Formula; Space group; Case; Method; Remark; Result
gas-phase dissociation SiH2(thf) → SiH2 + THF; -; thf: tetrahydrofuran; PBE0-D3(BJ)//ωB97X-D3(BJ); not checked against measurements; energy required to break the bond at T = 0 K 0.99 eV
hydroxylated rutile SnO2(110) with 4.7 terminal OH and 4.7 bridging OH per nm²; -; "reaction O-H* + O-GaMe2* → (O)2GaMe* + CH4 (later ligand exchange; following O-H* + GaMe3 → O-GaMe2* + CH4; the grafted Ga is bonded to one O and one OH of the surface), A = 1.29 nm² per surface cell"; ωB97M-V//r²SCAN+rVV10; "not checked against measurements; sensitive to the slab's thickness"; overall reaction energy to separated products, best site found 0.38 eV
fluorinated monoclinic HfO2(001), with 7.6 bridging F per nm²; -; recoil ejection of O from the surface, O sitting 1.71 Å below the top atom, 3-fold coordinated to substrate Hf, kicked straight out along the normal, lateral cell area 1.06 nm², 0 K; DFT (r2SCAN); -; "mean length of its O-Hf bonds to the surface (before the kick) 2.09 Å; q_Bader of the kicked O (before the kick) -1.30 e; mean Bader charge ⟨q_Hf⟩ of its bonding partners before the recoil 2.64 e"
gaseous PdCp(NH2); -; name: amido(cyclopentadienyl)palladium; ωB97M-V//ωB97X-D3(BJ); -; ΔE_elec(triplet − singlet) 0.15 eV
the asymmetric 45.0° tilt grain boundary about [110], (-2 2 7)/(-5 5 3) in bcc Mo; -; -; DFT (r2SCAN); -; "interfacial excess volume per unit area 0.26 angstrom; minimum Mo-Mo internuclear distance 2.40 angstrom"
wurtzite GaN with Sr on 4.17% of the cation sites and Sn on 4.17% of the cation sites; -; stress-free, one quasi-random Ga44Sr2Sn2N48 cell; DFT (r2SCAN); the same calculation in r2SCAN+rVV10 missed its lab check; "ε∞,⊥ 5.60; optical dielectric constant along the c-axis 5.75"
reaction Mo(N(CH3)2)3(NH)* + H* → Mo(N(CH3)2)2(NH)* + HN(CH3)2* on Mo/N-terminated β-Mo2N(001); -; -; RPBE//rev-vdW-DF2; "the saddle is only one stage's, and another may be higher; DFT didn't follow the whole path"; ETS − EIS, with the reactants adsorbed separately as the initial state 1.35 eV
single Ru atom on freestanding graphene containing a 21.8° tilt grain boundary composed of 5-7 rings; -; -; rev-vdW-DF2 on r²SCAN+rVV10 geometries; the same calculation in r2SCAN+rVV10 missed its lab check; "Eb at the lowest-energy site, relative to the free atom (positive = bound) 1.99 eV; energy of the transition state for crossing the sheet, with the free atom as zero 2.13 eV; energy at the most stable site relative to an adatom on the pristine sheet -0.16 eV; energy difference between the penetration transition state and an adatom on the pristine sheet, positive if the transition state is higher 3.95 eV"
reaction BC* → B* + C* on Si-terminated IrSi(011) (axes b < a < c); -; -; r²SCAN+rVV10//rev-vdW-DF2; "the same calculation in rev-vdW-DF2 missed its lab check; the surface itself rearranges"; activation energy from the adsorbed reactant 1.48 eV
layered hexagonal (held flat) GaN with Sc on 33.3% of the cation sites; -; clamped to the wurtzite phase's (0001) plane at +3% biaxial strain, one quasi-random Ga32Sc16N48 cell; DFT-PBEsol; not checked against measurements; "a 3.398 angstrom; c-axis lattice constant 4.625 angstrom"
metal-to-metal interface of fcc Rh(111) with an interfacial Si dose of 12.4 × 10¹⁴ at/cm²; -; listed from the bottom up, close-packed rows parallel, the two leads twinned; RPBE; "the same calculation in r2SCAN missed its lab check; an idealized interface; a lower structure may exist"; work of separation W_sep at the weakest plane 2.88 J/m2
MoN; Pnma; W on Mo's site, rich limits set by the pure elements or spontaneous vacancies, ignoring other compounds; PBEsol on r²SCAN geometries; "not checked against measurements; the perfect host can distort, which makes this less sure"; "solution energy of W under Mo-rich conditions, relative to bulk W 0.37 eV; solution energy of W under N-rich conditions, relative to bulk W -0.70 eV"
underdense amorphous InGaZnO4 of density 5.24 g/cm³; -; "Ga atom (with a share of the trapped electrons; neighbours O at 1.90, 1.91 and 2.06 Å; nearest metal Zn at 2.42 Å; 3.3 Å from the defect) at interstitial H (charge -1; as a hydroxyl; nearest metals Ga at 2.5 Å, Ga at 2.7 Å, In at 2.7 Å, Ga at 3.3 Å and Zn at 3.3 Å)"; LAK on r²SCAN geometries; "such values missed their lab check; a learned potential made the glass; metals trap two of the electrons, and in HSE06 such forms are almost never as stable as charge +1; includes a lasting rearrangement of the glass"; "⁷¹Ga quadrupole coupling C_Q (eQV_zz/h) -35.7 MHz; quadrupole asymmetry parameter η 0.51"
gaseous Rh(N2); -; name: (dinitrogen)rhodium; CCSD(T)//ωB97X-D3(BJ); "not checked against measurements; a large triples correction"; adiabatic EA 1.13 eV
Ru(0001), with a quarter layer of O in hcp hollows (2×2); -; "surface Ru atom (bonded to H and 9 Ru; 1.2 Å below the adsorbate-free surface's top heavy atom) beside the adsorbed product of the step H2O → OH* + H* (H2O dissociates at a bond to H), coverage 0.99 per nm²"; r²SCAN on r²SCAN+rVV10 geometries; the product may have lower forms; "ground-state q_Bader(Ru) 0.05 e; QTAIM charge of Ru in the presence of the core hole, including the hole's charge -0.25 e"
bare TiN(100); -; "reaction RuO4 → RuO3* + O* at a full inhibitor layer of N,N-dimethylaniline (bound by PhNMe2 → C8H10N* + ½ H2; 2.2 per nm²), less one molecule per cell,, 1.78 nm² cell, gas at 10 Pa"; transition-state theory on r²SCAN+rVV10; "not checked against measurements; from a constrained structure, not a true saddle; its electronic state is in doubt; other bonds change too; with estimated vibrations"; "log10 of the net rate per site in s⁻¹ at 150 °C, for this reaction in the absence of competing ones 4.3; log10 of the net rate per site in s⁻¹ at 250 °C, for this reaction in the absence of competing ones 4.3; log10 of the net rate per site in s⁻¹ at 350 °C, for this reaction in the absence of competing ones 4.2"